MgHg3Te4 (space group P-43m), Ni(Mg) center, growth conditions giving the lowest defect formation energy; r2SCAN+rVV10 with HSE06 band edges; E_f(q = +3, E_F = E_VBM): 1.48 eV; E_f(q = +2, E_F = E_VBM): 0.95 eV; E_f(q = +1, E_F = E_VBM): 0.62 eV; E_f(q = 0, E_F = E_VBM): 0.64 eV; E_f(q = -1, E_F = E_VBM): 1.38 eV; E_f(q = -2, E_F = E_VBM): 2.58 eV
KNa2BO3 (space group Pmmn), Be(B) center, growth conditions giving the lowest defect formation energy; r2SCAN with HSE06 band edges (remark: further charges may be stable); E_f(q = 0, E_F = E_VBM): 0.04 eV; E_f(q = -1, E_F = E_VBM): 2.41 eV